{"formula": "In2Ga5P3Sb4", "sg": "Cm", "case": "N substituting for P (next to 4 In), 1 in 9", "xc": "SevenNet-0 (machine-learned potential)", "ΔE_sub [eV]": 1.51}
{"formula": "monoclinic WTa₅CN₅", "sg": "Pm", "case": "S at the N position (S_N) (site 1 of 5), 1-in-10 replacement", "xc": "r²SCAN+SOC", "remark": "doubtful: it includes the strain energy of another functional's geometry", "ΔE_sub [eV]": 3.08}
{"formula": "tetragonal Ga₂Se₂Te", "sg": "I4₁md", "case": "Bi at the Te position (Bi_Te), 1-in-6 replacement", "xc": "DFT-r2SCAN", "ΔE_sub [eV]": 1.23}
{"formula": "orthorhombic CdK₂O₂", "sg": "Pbcn", "case": "Ca at the K position (Ca_K), 1-in-16 replacement", "xc": "DFT-PBEsol", "ΔE_sub [eV]": -1.59}
{"formula": "Al4Hf2NbC6", "sg": "R-3m", "case": "W substituting for Hf, 1 in 8", "xc": "SevenNet-l3i5 (machine-learned potential)", "ΔE_sub [eV]": 2.66}
{"formula": "hexagonal GaTi₆Si", "sg": "P6̄m2", "case": "Al at the Si position (Al_Si), 1-in-6 replacement", "xc": "GAM", "ΔE_sub [eV]": 1.24}
{"formula": "rhombohedral Fe₃Ru₃V₂", "sg": "R3m", "case": "Cr at the vanadium position (Cr_V) (14-fold site), 1-in-8 replacement", "xc": "DFT-r2SCAN", "remark": "doubtful: it includes the strain energy of another functional's geometry", "ΔE_sub [eV]": 1.50}
{"formula": "orthorhombic RhZrMg", "sg": "Pnma", "case": "Pd at the Rh position (Pd_Rh), 1-in-8 replacement", "xc": "MACE-MPA-0 (machine-learned potential)", "ΔE_sub [eV]": 0.14}
{"formula": "rhombohedral As₈Se₃", "sg": "R3̄m", "case": "Br at the Se position (Br_Se) (6-fold site), 1-in-12 replacement", "xc": "mBEEF", "remark": "doubtful: it includes the strain energy of another functional's geometry", "ΔE_sub [eV]": 0.25}
{"formula": "Na2AgP", "sg": "Cmcm", "case": "K substituting for Na, 1 in 16", "xc": "SOGGA", "remark": "doubtful: it includes the strain energy of another functional's geometry", "ΔE_sub [eV]": 0.23}
{"formula": "monoclinic Pt₂La₂Ge₃", "sg": "P2₁/m", "case": "As at the Ge position (As_Ge) (3-fold site), 1-in-12 replacement", "xc": "SOGGA", "remark": "doubtful: it includes the strain energy of another functional's geometry", "ΔE_sub [eV]": -0.26}
{"formula": "rhombohedral Y₂NO", "sg": "R3̄m", "case": "As at the N position (As_N), 1-in-7 replacement", "xc": "r²SCAN+D3(BJ)-ATM", "ΔE_sub [eV]": 3.19}
{"formula": "ε-VPO₅", "sg": "Cc", "case": "Si at the P position (Si_P), 1-in-4 replacement", "xc": "DFT-r2SCAN", "ΔE_sub [eV]": 1.25}
{"formula": "orthorhombic SnAg₂SiTe₄", "sg": "Fmm2", "case": "Cu at the Sn position (Cu_Sn), 1-in-4 replacement", "xc": "DFT-r2SCAN", "remark": "doubtful", "ΔE_sub [eV]": 0.45}
{"formula": "triclinic Cd₆S₅Se", "sg": "P1", "case": "As at the S position (As_S) (site 2 of 3), 1-in-15 replacement", "xc": "MACE-MPA-0 (machine-learned potential)", "ΔE_sub [eV]": 1.41}
{"formula": "L12 SnPt₃", "sg": "Pm3̄m", "case": "Pb at the Sn position (Pb_Sn), 1-in-8 replacement", "xc": "DFT-HSE06", "ΔE_sub [eV]": 1.17}